Simulation summary

| compound | system | functional | remark | ³³S NQCC [MHz] | N↑ − N↓ in the atom's Voronoi cell [electrons] |
|---|---|---|---|---|---|
| wurtzite AlN | sulfur dopant on a nitrogen site paired with a zirconium dopant on an aluminum site (SN–ZrAl), charge -1, spin 1/2, about C1 symmetry, nucleus: S with 3 Al at 2.18 to 2.19 Å and 1 Zr at 2.42 Å, part of the defect, 2.42 Å from the atom with the most spin | r²SCAN on HSE06 geometries | the ground state is unsure | 3.72 | 0.062 |